RPBE//rev-vdW-DF2 gives adsorbed Ni(CH2CHCH2)(CH2CHCH) on Ni–Si-terminated NiSi(010) (lattice constants ordered b < a < c) (remark: the same calculation in rev-vdW-DF2 missed its lab check) a formation energy with Ni(s), CH4(g) and H2(g) as reference states of 6.37 eV. rev-vdW-DF2 gives SiHCl2 on Si-terminated Mo3Si(110) with 5.9 I atoms per nm² preadsorbed (slab area 1.35 × 10⁻¹⁴ cm² per cell) (remark: this method missed its lab check on clean surfaces; an adsorbed state may be short-lived) a formation energy (gas-phase references: HCl, SiH4, H2) of -0.92 eV and a weakening of adsorption relative to the clean surface (positive if weaker) of 1.93 eV.